Calculated properties

cubic BAs (F-43m), Cd on B's site / HSE06 hybrid DFT (remark: not checked against measurements) / lowest stable charge -1 e
Al5W (P6322), interstitial N next to a vacancy of Al, vacancy on the 2d Al site / LAK + defect scattering theory (remark: not checked against measurements; only the initial slope, as a whole at.% may add far less; probably only metastable against splitting into two defects) / residual resistivity in the dilute limit (averaged over directions) 55.6 μΩ cm per at.%
hydroxylated monoclinic HfO2(-111), with 2.3 terminal OH and 2.3 bridging OH per nm², N atom (in C16H40N4Ta; bonded to C and Ta) of reacted Ta(NtBu)(NEt2)3 (turned into C16H40N4Ta (with H from the slab, on O)), coverage 0.57 per nm² / HSE06 ΔSCF on r2SCAN+rVV10 geometries (remark: not checked against measurements; other products may be lower) / core-level N 1s binding-energy shift (relative to N bonded to C and Ta in gaseous Ta(NtBu)(NEt2)3) -0.19 eV
CH$_3$C(CH$_3$)NCHCH$_2$ adsorbed on the (10$\bar{1}$1) facet of Ni$_2$Al$_3$ with Al as the terminating layer / optB88-vdW//rev-vdW-DF2 (remark: the same calculation in rev-vdW-DF2 missed its lab check) / adsorption energy (negative if bound) -2.97 eV / formation energy (against CH4(g), NH3(g) and H2(g)) 2.82 eV
Cu$_3$Au (Pm$\bar{3}$m, cubic), cleavage fracture on (100) planes, L1₂, split between a pure Cu plane and a mixed Cu+Au plane 1.87 Å apart / RPBE on rescaled r2SCAN geometries (remark: not checked against measurements) / relaxed work of separation (both faces together, in the 1×1 cell) 2.16 J/m² / rigid work of separation (both faces together, unrelaxed) 2.20 J/m² / peak traction (in rigid separation, estimated at r2SCAN's peak opening) 16.4 GPa
MgO, point defect Ni$_{Mg}$, lowest formation energy configuration for each q / DD-r2SCAN (remark: the supercell may bias an open shell's anisotropy; not checked against measurements) / lowest principal value of the elastic dipole (positive if it expands the crystal) (charge -1, Fermi level at the valence band top) 1.7 eV / middle principal value of the elastic dipole (positive if it expands the crystal) (charge -1, Fermi level at the valence band top) 6.1 eV / highest principal value of the elastic dipole (positive if it expands the crystal) (charge -1, Fermi level at the valence band top) 6.1 eV
crystalline AlP (F-43m) containing 6.25 Se_P impurities per hundred P sites (1.5×10²¹ cm⁻³), neutral dopants on a regular lattice, r2SCAN cell of the dopant-free crystal, SOC off / TASK on r2SCAN geometries (remark: not checked against measurements) / shift of the valence band edge on doping (aligned at the host's cores) -0.119 eV / spectral weight kept by the valence band edge 97 % / share of the valence band edge on Se 2.6 % / shift of the conduction band edge on doping (aligned at the host's cores) -0.128 eV / spectral weight kept by the conduction band edge 100 % / share of the conduction band edge on Se 3.2 %
Ni(tmeda)(C2H4)Cl adsorbed on Al-terminated NiAl(100), tmeda: tetramethylethylenediamine / rev-vdW-DF2 (remark: a bond is so stretched that an adsorbate may be little more than its pieces; some starts fell apart, so it may be short-lived) / Ni-Cl bond length within the adsorbate 2.40 Å
gaseous MoCpCl(CO)3, name: tricarbonylchloro(cyclopentadienyl)molybdenum / binary-encounter-Bethe (BEB) theory on G0W0 levels//ωB97X-D3(BJ) (remark: not checked against measurements) / electron-impact ionization rate coefficient (Maxwellian electrons, kT = 2 eV) 1.2e-15 m³/s / electron-impact ionization rate coefficient (Maxwellian electrons, kT = 3 eV) 8e-15 m³/s / electron-impact ionization rate coefficient (Maxwellian electrons, kT = 5 eV) 4.4e-14 m³/s / electron-impact ionization rate coefficient (Maxwellian electrons, kT = 10 eV) 2.1e-13 m³/s
crystalline BAs (F-43m) containing 3.12 Ge_B impurities per hundred B sites (1.1×10²¹ cm⁻³), neutral dopants on a regular lattice, r2SCAN cell of the dopant-free crystal, SOC off / LAK on r2SCAN geometries (remark: not checked against measurements) / dopant scattering potential for electrons (rms matrix element times cell volume, between states 0.66 Å⁻¹ apart and 0.01 eV from the band edge) 11 eV Å³
reaction ScCp2Cl* → ScCp2* + Cl* on Al/Sc-terminated Al3Sc(111) precovered with 10.3 Sc per nm², A = 2.03 nm² / rev-vdW-DF2 (remark: this method missed its lab check on clean surfaces' barriers; the program warned about an electronic state) / energy of the transition state relative to the gas-phase reactant -3.18 eV
wurtzite CdSe (P63mc) with Al on 6.25% of the Cd sites (1.1×10²¹ cm⁻³), periodic array of neutral dopants, at the undoped r2SCAN+rVV10 lattice, no spin-orbit coupling / r2SCAN meta-GGA (remark: not checked against measurements) / dopant scattering potential for electrons (rms matrix element times cell volume, between states 0.45 Å⁻¹ apart and 0.98 eV from the band edge) 88 eV Å³
clean Si(001)-2×1, band of the bend of GeH bonded to three Si (2 modes per cell) at the reacting site after the step H2O(g) → OH* + H* (at neighbouring atoms of two dimers in one row (bare Ge and bare Ge)), 2.4 nm² cell / rev-vdW-DF2 (remark: the product may have lower forms) / harmonic wavenumber (intensity-weighted mean) 531 cm-1
single Bi adatom at an A step (with a square microfacet) of Al(111) / transition-state theory on PBEsol with r2SCAN+rVV10's prefactor (remark: the same calculation in r2SCAN+rVV10 missed its lab check on barriers) / rate per path of descending the step by a hop (25 °C) 31000 s⁻¹ / rate per path of descending the step by a hop (100 °C) 1.1e+06 s⁻¹ / rate per path of descending the step by a hop (250 °C) 6.1e+07 s⁻¹ / rate per path of descending the step by a hop (400 °C) 5.8e+08 s⁻¹
HfZrO$_4$ (Pc, monoclinic), W$_{Hf}$-La$_{Hf}$, polar orthorhombic phase, Hf and Zr in alternate (001) planes, charge +1, atom: Zr with 7 O at 2.01 to 2.30 Å, 3.5 Å from the defect / HSE06 ΔSCF on r2SCAN geometries (remark: such values missed their lab check, which had only other elements) / core-level Zr 3d binding-energy shift (relative to the perfect crystal) 0.24 eV
the aqueous cleavage of the Si-O bond of Si(CH2NH2)(OH)2-OSiH3 (a cluster model of a low-k film or a silane's monolayer) by OH⁻, 3 further explicit waters, etchant at 1 mol/L, associative path / LC-ωPBE-D3(BJ)/SMD//B3LYP-D4 (remark: this method missed its lab check) / Gibbs energy of the reactant complex relative to the separated reactants (25 °C) -15.0 kJ/mol / Gibbs energy of the first transition state relative to the separated reactants (Si-O forms and H transfer, 25 °C) 48.7 kJ/mol / Gibbs energy of the intermediate relative to the separated reactants (adduct, 25 °C) 14.8 kJ/mol / Gibbs energy of the second transition state relative to the separated reactants (Si-O breaks, 25 °C) 33.1 kJ/mol / Gibbs energy of the product complex relative to the separated reactants (25 °C) -3.7 kJ/mol